1. hexagonal lanthana, Ni dopant on a La site, charge +1, spin 2, about Cs symmetry, nucleus: O with 1 Ni at 1.87 Å and 3 La at 2.52 to 2.62 Å, 1.87 Å from the atom with the most spin: HSE06 (remark: a lower, rearranged state exists) oxygen-17 hyperfine interaction tensor eigenvalue closest to zero -3.60 MHz, ¹⁷O A-tensor eigenvalue of intermediate magnitude -11.9 MHz, ¹⁷O HFC principal value Aii (greatest in magnitude) -20.0 MHz, core-polarization contribution to the ¹⁷O isotropic hyperfine coupling constant 8.11 MHz
2. CHC* → C2* + H* on Ru/Si-terminated CsCl-type RuSi(110) with 14.4 Si/nm² preadsorbed, 0.97 nm² surface supercell: RPBE//rev-vdW-DF2 (remark: the barrier may be too high, as the path starts above the reactants' lowest state; the surface itself rearranges) transition-state energy relative to that on the clean surface, both referenced to the gas phase 0.26 eV
3. amorphous In-Ga-Zn oxide (In:Ga:Zn = 10:1:1), O atom (bonded to 3 In and 1 Ga; 2.38 Å from the defect) at an O vacancy holding two H (charge +2; as one H on metal and a hydroxyl; the missing O was bonded to 2 In and 1 Ga; nearest metals Ga at 1.8 Å, In at 2.0 Å, In at 2.3 Å, In at 3.2 Å and In at 3.5 Å): r²SCAN (remark: such values missed their lab check; a learned potential made the glass; the sign means little, as η is near 1) NQCC C_Q for ¹⁷O 2.90 MHz, quadrupolar asymmetry 0.98
4. 2H-aluminum nitride, complex formed by a missing Al atom and a S dopant on a N site, charge -1, spin 1/2, about C1 symmetry, nucleus: N with 4 Al at 1.88 to 1.90 Å, 2.89 Å from the atom with the most spin, the higher in isotropic coupling's size of 2 such: HSE06 principal component of A(¹⁴N) with the smallest absolute value 1.94 MHz, intermediate-magnitude principal value of the ¹⁴N hyperfine tensor 1.95 MHz, ¹⁴N hyperfine A-tensor eigenvalue with the largest absolute value 8.75 MHz, core-polarization contribution to the ¹⁴N isotropic hyperfine coupling constant -2.09 MHz
5. surface reaction (CH3)2NNH2_ads → CH3N(CH2)NH2_ads + H_ads on Mo(110) with 3.6 × 10¹⁴ cm⁻² of preadsorbed PF3, 1.12 nm² surface supercell: harmonic transition-state theory on optB88-vdW//rev-vdW-DF2 (remark: the same calculation in rev-vdW-DF2 missed its lab check on clean surfaces' barriers; any barrier to entering the layer is left out; may be too fast, as any rise to the separated fragments isn't counted) log₁₀ of the reaction probability per gas-surface collision at 300 °C, without blocking by the layer 0.0
6. monoclinic gallium(III) oxide, complex formed by a H interstitial defect and a Zn dopant on a Ga site, charge +1, spin 1/2, on the Ga site with 4 O at a mean 1.84 Å, about C1 symmetry, nucleus: Ga with 4 O at 1.81 to 1.86 Å, 3.3 Å from the atom with the most spin: r2SCAN on HSE06 geometries ⁶⁹Ga quadrupole coupling constant -24.4 MHz, spin-up minus spin-down electron count in the atom's Voronoi cell -0.002 electrons
7. beta-silicon nitride, complex formed by a missing N atom and a P dopant on a Si site, N site, CN = 3 (Si), d_avg = 1.74 Å, M = 0 μB (q = +2), 1 μB (q = +1): HISS (remark: one charge is never the lowest (negative U)) ΔQ (+2/+1) 5.76 amu^½ Å, largest atomic displacement between the +2 and +1 charge states 0.93 Å
8. 3C-silicon carbide [F-43m, No. 216], Ag dopant on a Si site, most favourable atomic arrangement for each defect charge: HSE06 (remark: the spin is unsure; not checked against measurements) lowest eigenvalue of the elastic dipole tensor in charge state -1, with the Fermi level at the VBM (positive for lattice expansion) 10.6 eV, P2 (principal elastic dipole components ordered P1 ≤ P2 ≤ P3, positive = expansive), q = -1, EF = E_VBM 10.6 eV, largest eigenvalue of the defect force-dipole tensor at charge -1, with the Fermi level at the valence band edge (positive when the defect expands the lattice) 18.4 eV
9. Ta on free-standing pristine 1L 1H-WSe2 under +6% biaxial strain (tensile), at the saddle point for penetration through the sheet: r2SCAN+rVV10 (remark: the spin state depends on the k-mesh) Ta magnetic moment (Hirshfeld) 2.27 Bohr magnetons, total magnetisation 3 Bohr magnetons
10. hydroxylated α-quartz SiO2(0001) (9.7 geminal silanols/nm²), etch step (*O)2SiF2 + HCl(g) + NH3(g) → (*O)SiClF2 + *OH + NH3(g) (HCl breaking the Si-O back bond, with NH3 as the proton's relay), 1.44 nm² supercell: HSE06-D3(BJ)//r2SCAN+rVV10 (remark: not checked against measurements) ΔE_rxn with reactants and products at infinite separation 0.67 eV, ΔE_rxn (separated reactants → separated products, best site found) 0.22 eV, reaction energy ΔEr (free reactants to adsorbed products, desorption excluded) 0.14 eV
11. C substituting for Si at the coincidence interface of Si-terminated CoSi2(111) with bcc Ta(110), one solute atom per 1.22 nm², matched at 5:8 surface cells, rotated by 24.7°, Ta strained by 0.5% and -1.5%: r²SCAN (remark: this method missed its lab check; an idealized interface, with no sites tried inside the Ta; the conductor would break within itself first) free-surface minus interface segregation energy per solute atom (Rice-Wang, negative = embrittling), with the solute on the Ta fracture surface -1.02 eV, solute-induced change in work of separation, with the solute on the Ta side after fracture -0.13 J/m2
12. zinc-blende GaP [F-43m], N on P's site next to a vacancy of P, charge +3, atom: P with 4 Ga at 2.34 to 2.41 Å, 3.8 Å from the defect: PBEsol ΔSCF on r2SCAN geometries (remark: such values missed their lab check, which had only other elements; one k-point can split like atoms by about 0.3 eV) binding-energy shift of the P 2p photoemission peak from its position in the defect-free material 0.91 eV
13. the reaction H2O* → OH* + H* on Ir(211) precovered with 1.6 (EtCp) per nm², 1.82 nm² cell: r2SCAN+rVV10//rev-vdW-DF2 (remark: the same calculation in rev-vdW-DF2 missed its lab check on clean surfaces' barriers; the clean surface's cell may differ in width) transition-state energy relative to that on the clean surface, both referenced to the gas phase -0.01 eV
14. Si(110):H (1 H per top Si), etch step (*Si)(*SiH)2SiH + H2O(g) + H2O(g) → (*SiH)2SiH(OH) + *SiH + H2O(g) (H2O breaking the Si-Si back bond, with a second H2O as the proton's relay), 1.25 nm² supercell: HSE06-D3(BJ)//r2SCAN+rVV10 (remark: r2SCAN+rVV10 missed its lab check on barriers; a higher saddle may lie on the way; a lower path may exist; the saddle covers only a later part of the step; the saddle covers only part of the step) activation energy of the reverse reaction starting from the adsorbed products 1.65 eV
15. surface reaction HCOOH_ads → COOH_ads + H_ads on Rh(211) with 9.4 × 10¹⁴ cm⁻² of preadsorbed CO, 1.07 nm² surface supercell: harmonic transition-state theory on r2SCAN+rVV10//rev-vdW-DF2 (remark: the same calculation in rev-vdW-DF2 missed its lab check on clean surfaces' barriers; the barrier may be too high, as the path starts above the reactants' lowest state; any barrier to entering the layer is left out; the slab's lower magnetic state isn't used) log₁₀ of the reaction probability per gas-surface collision at 300 °C, without blocking by the layer -3.3
16. atomic H adsorbed on Ru(10-15) precovered with 1.2 dmpd per nm², 1.69 nm² cell, dmpd: 2,4-dimethylpentadienyl: r2SCAN+rVV10//rev-vdW-DF2 (remark: the same calculation in rev-vdW-DF2 missed its lab check on clean surfaces; the clean surface's cell may differ in width) E_ads − E_ads(clean surface), positive if weaker 0.00 eV